Computed values

crystal & space group & system & functional & remark & result \\
\hline
LaYSb2(11-20) surface & R-3m, rhombohedral & 4.5 Å thick & PBE & - & E_vac − E_VBM 4.15 eV \\
lanthanum cuprate (La2CuO4) & Cmce, orthorhombic & neutral Cu vacancy defect, pure-element reservoirs, 28-atom supercell & PBE & - & formation energy 0.74 eV \\
TiSn2S6 & C2/m, monoclinic & - & LDA & without LO-TO splitting & highest Γ-point phonon frequency 350 cm^-1 \\
AlGaB2N4 & Amm2, orthorhombic & - & PBEsol & - & mean clamped-ion dielectric constant 5.159; n∞ (orientational average) 2.271 \\
BiRuO3 & R3c & - & r2SCAN & - & volume per atom 12.1 Å³/atom \\
yttrium(III) bromide (YBr3) & C2/m, monoclinic & - & LDA & - & theoretical band-gap energy 3.35 eV \\
LaPd2Ge2 & I4/mmm, tetragonal & - & r2SCAN & - & DOS near EF (about ±0.2 eV) 0.508 states/eV per atom \\
TiWV2Ge8 & C222 & - & r2SCAN & - & theoretical band-gap energy 0.00 eV \\